Simulation summary

We ran r2SCAN on r2SCAN+rVV10 geometries on a surface O atom (bonded to 3 Hf, and to Si of the adsorbate; 1.3 Å below the adsorbate-free surface's top heavy atom) beside the adsorbed product of the step O-H* + SiPh(OMe)3 → O-SiPh(OMe)2* + MeOH on surface-hydroxylated m-HfO<sub>2</sub>(-111) (2.3 OH_t and 2.3 OH_br per nm²) (adsorbate coverage of 0.76 per nm²) (remark: the product may have lower forms) and found that its Bader charge of O (ground state) is -1.46 e and its Bader charge of O (with the core hole, counting its charge) is -0.88 e.

When a surface O atom (bonded to Si, and to Ta of the adsorbate; 0.1 Å above the adsorbate-free surface's top heavy atom) beside the adsorbed product of the step O-H* + Ta(NMe2)5 → O-Ta(NMe2)4* + HNMe2 on α-cristobalite SiO<sub>2</sub> (101) with silanol number α<sub>OH</sub> = 4.9 nm⁻² (single silanols) (adsorbate coverage of 0.61 per nm²) is calculated with r2SCAN on r2SCAN+rVV10 geometries (remark: the product may have lower forms), the Bader charge of O (ground state) is -1.48 e and the Bader charge of O (with the core hole, counting its charge) is -0.85 e.